[SnF₄(H₂O)₂] species in an aqueous medium, geometry: octahedral, multiplicity: 1 by B3LYP-D4/C-PCM with no outer waters -> bond length from Sn to F 1.971 Å, bond length from Sn to water 2.185 Å